Computed values

Q: What does PBE+D3(BJ) give for NbSeTe [#187] (P-6m2 chemical order, 30% hetero-pairs)?
A: The volume is 23.0 Å³ per atom.